Simulation summary

[DFT-HSE06] monoclinic zirconium oxide (P21/c), Os_Zr, charge +3, spin 1/2, about C1 symmetry, nucleus: Os with 7 O at 1.82 to 2.20 Å, part of the defect and with the most spin (remark: transition-metal guests' couplings missed their lab check; much of the isotropic part may be the PAW potential's error; the PAW potential made test molecules' isotropic parts too large; the orbital term is left out, and may be large; the isotropic part lacks core polarization; in a test radical the isotropic part was over 25% off the all-electron value): isotropic ¹⁸⁹Os hyperfine coupling a = -293 MHz
[PBEsol on HSE06 geometries] gallium(III) nitride, Os_Ga, charge +2, spin 1/2, about Cs symmetry, nucleus: Os with 4 N at 1.88 to 1.96 Å, part of the defect and with the most spin (remark: transition-metal guests' couplings missed their lab check; much of the isotropic part may be the PAW potential's error; the PAW potential made test molecules' isotropic parts too large; the orbital term is left out, and may be large; the isotropic part lacks core polarization): isotropic ¹⁸⁹Os hyperfine coupling a = -142 MHz